Computed values

[HSE06] H_i defect in amorphous In-Sb oxide, cation ratio In:Sb = 5:1, averaged across sites (remark: a learned potential made the glass; probably too shallow; leaves out levels buried in the valence band, so may be too shallow): filled Kohn-Sham level of H relative to the conduction band minimum, charge -1 = -1.66 eV
[HSE06] hydrogen interstitial defect in amorphous In-Sn-Zn oxide of metal composition In:Sn:Zn = 4:1:1, averaged across sites (remark: a learned potential made the glass; probably too shallow; leaves out levels buried in the valence band, so may be too shallow): filled Kohn-Sham level of H relative to the conduction band minimum, charge -1 = -1.42 eV